| formula | system | method | remark | result |
|---|---|---|---|---|
| unsupported (110) nanosheet comprising 2 cationic layers of t-HfO2 (P42/nmc) | indexed on a 3.6 × 3.6 × 5.2 Å cell, with 2 H2O taken up on each face per 26 Å² cell | HSE06 on r²SCAN+rVV10 geometries | the same calculation in r2SCAN+rVV10 missed its lab check | surface energy (mean of both faces, relative to the crystal and free H2O at 0 K) -0.13 J/m² |
| unsupported (110) nanosheet comprising 4 cationic layers of orthorhombic Pca21-ZrO2 | polar axis c, bare | LDA on r²SCAN+rVV10 geometries | not checked against measurements | surface energy (mean of both faces) 1.65 J/m²; energy relative to the bulk monoclinic (P21/c) phase 994.9 meV per cation; energy of the crystal that it was cut from relative to the bulk monoclinic (P21/c) phase 40.1 meV per cation; magnitude of the difference between its faces' vacuum levels 0.00 eV |
| unsupported (111) nanosheet comprising 2 cationic layers of orthorhombic Pca21-Hf0.5Zr0.5O2 | polar axis c, Hf and Zr in alternate planes, 1×2 cell, with 1 × (O²⁻ added on the positive face and O²⁻ taken off on the negative face) per 91 Å² cell | one-shot HSE06 on r²SCAN+rVV10 orbitals and geometries | not checked against measurements; it may have no barrier to the lower form; only metastable | surface energy (mean of both faces) 1.42 J/m²; energy relative to the bulk monoclinic (P21/c) phase 1068.2 meV per cation; energy change from the bare film (per pair of charges put on the faces, negative if favorable) 2.565 eV; change in ionisation energy from the bare film (from the bulk band edge, mean of both faces) -0.08 eV |